Computed values

1. La2ZnO4 [C2/m]: HSE06 formation energy per atom -2.92 eV atom⁻¹
2. Y3Fe2Ge7 [P2/m], Sb(Ge) defect (site 4 of 4), 1 in every 14 substituted: mBEEF (remark: doubtful: it includes the strain energy of another functional's geometry) substitution energy E_sub 0.28 eV
3. Cu3FeS4 [I-42m], Au(Fe) defect, 1 in every 4 substituted: SOGGA electronic density of states near the Fermi level (within about 0.4 eV) 0.652 states/eV per atom, degree of spin polarisation around EF 10.47 %, total spin moment per cell 7.985 μB, maximum local spin moment 2.543 μB
4. MnBiO4 [Cmmm]: HSE06 electronic density of states near the Fermi level (within about 0.4 eV) 0.125 states/eV per atom, degree of spin polarisation around EF 20.95 %, maximum local spin moment 3.303 μB
5. sodalite-type Mg4P6N12S, Ag(Mg) defect, 12.5% Ag substitution: HSE06 theoretical largest spacing between adjacent energy levels near the Fermi level 5.309 eV, theoretical energy of the lowest unoccupied state relative to the highest occupied state 0.000 eV, total spin moment per cell 1 μB, maximum local spin moment 0.276 μB
6. MnRuNiGa [F-43m]: PBEsol+DMFT largest local d moment surviving at long times in the paramagnet 3.440 μB, largest instantaneous d-shell magnetic moment 3.630 μB
7. PdRhSe3 [R-3]: PBEsol cell volume per atom 19.2 A^3/atom
8. Fe6CoNi3 [P4mm]: EAM (force field) C44 96.89 GPa, Poisson's ratio (Voigt–Reuss–Hill average) 0.348
9. L21 YAu2In(1 1 0) surface, thickness t = 4.9 Å: PBEsol electron work function 4.04 eV
10. Ru3CuAl8 [Immm], (010) surface, 8.3 Å film: HISS electronic density of states near the Fermi level (within about 0.2 eV) 0.137 states/eV per atom
11. Li3Tl2Br5(0 1 0) surface [C2/m], thickness t = 8.3 Å: HISS theoretical energy gap 4.81 eV
12. Na5Cl4Br [C2/m]: HSE06 cell volume per atom 23.4 A^3/atom